Simulation summary

1. orthorhombic Hf6Ti6Al3In (space group Fmm2, no. 42): MS-PBEl (remark: doubtful: it includes the strain energy of another functional's geometry) mixing enthalpy with respect to Pmm2 Hf3Ti3Al2 and Pmm2 Hf3Ti3In2 4.237 meV per atom